First-principles data

When 1L MoS2, adsorbed hydrogen at an areal density of 8.6 atoms/nm² (1.40 nm² supercell) is calculated with r2SCAN+rVV10 (remark: a rebuilt layer, which a real surface needn't reach), the total number of ruptured back bonds in the cell is 8. When initially bare Cu(111), after adsorbing 18.2 H per nm² (0.66 nm² cell) is calculated with r2SCAN+rVV10, the total number of ruptured back bonds in the cell is 0.0.